{"compound": "bare Co(0001)", "system": "surface Co atom (bonded to 9 Co, and to C of the adsorbate; 0.1 Å above the adsorbate-free surface's top heavy atom) beside intact adsorbed W(CO)6, coverage 1.19 per nm²", "method": "r2SCAN+rVV10", "remark": "at best metastable, as a reacted form is lower", "minimum Co–Co bond length [Å]": 2.44, "maximum bond distance r_max(Co–Co) [Å]": 2.51, "length of the Co-C bond to the adsorbed species [Å]": 1.84}